Simulation summary

We ran PBEsol+DMFT at 600 K with a fixed double counting, paramagnetic on ErCrCoSi2 (Cmme) (remark: 4f levels left out; 4f moments left out) and found that its paramagnet's gap by DMFT is 0.0 eV, its instantaneous local moment by DMFT is 3.03 μB and its lasting local moment by DMFT is 2.49 μB.
We ran PBEsol+DMFT at 600 K with a fixed double counting, paramagnetic on CoMn3ScZr (#186) and found that its paramagnet's gap by DMFT is 0.0 eV, its mass enhancement by DMFT is 2.92, its electronic heat capacity coefficient γ by DMFT, per formula unit is 56.5 mJ/(mol K²), its instantaneous local moment by DMFT is 2.67 μB and its lasting local moment by DMFT is 1.80 μB.
We ran r2SCAN+DMFT at 600 K with U = 2.1 eV, J = 0.82 eV and a fixed double counting, paramagnetic on L10 FePt (P4/mmm) (u: 2.1, j: 0.82, double counting: fixed, bands: r2scan, kelvin: 600) and found that its paramagnet's gap by DMFT is 0.0 eV, its paramagnet's largest lasting local moment along one axis by DMFT is 2.27 μB and its largest instantaneous local moment along one axis by DMFT is 2.70 μB.
When C2CoTh2 (#139) (double counting: fixed, bands: r2scan, kelvin: 600) is calculated with r2SCAN+DMFT at 600 K with a fixed double counting, paramagnetic, the paramagnet's gap by DMFT is 0.0 eV, the paramagnet's largest lasting local moment along one axis by DMFT is 0.60 μB and the largest instantaneous local moment along one axis by DMFT is 1.52 μB.
We ran PBEsol+DMFT at 600 K with a fixed double counting, paramagnetic on CuPd2V (#47) (double counting: fixed, bands: pbesol, kelvin: 600) and found that its paramagnet's gap by DMFT is 0.0 eV, its mass enhancement by DMFT is 2.00, its electronic heat capacity coefficient γ by DMFT, per formula unit is 22.2 mJ/(mol K²), its paramagnet's largest lasting local moment along one axis by DMFT is 1.31 μB and its largest instantaneous local moment along one axis by DMFT is 2.29 μB.
We ran r2SCAN+DMFT at 600 K with a fixed double counting, paramagnetic on Fe8NbScZr2 (#160) and found that its paramagnet's gap by DMFT is 0.0 eV, its largest instantaneous local moment along one axis by DMFT is 1.98 μB and its paramagnet's largest lasting local moment along one axis by DMFT is 0.83 μB.
When B2Fe2Th (#65) is calculated with PBEsol+DMFT at 600 K with a fixed double counting, paramagnetic, the paramagnet's gap by DMFT is 0.0 eV, the mass enhancement by DMFT is 1.54, the electronic heat capacity coefficient γ by DMFT, per formula unit is 23.1 mJ/(mol K²), the largest instantaneous local moment along one axis by DMFT is 1.83 μB and the paramagnet's largest lasting local moment along one axis by DMFT is 0.52 μB.
We ran r2SCAN+DMFT at 600 K with a fixed double counting, paramagnetic on Au4Mn (#87) (double counting: fixed, bands: r2scan, kelvin: 600) and found that its paramagnet's gap by DMFT is 0.0 eV, its paramagnet's largest lasting local moment along one axis by DMFT is 3.90 μB and its largest instantaneous local moment along one axis by DMFT is 3.99 μB.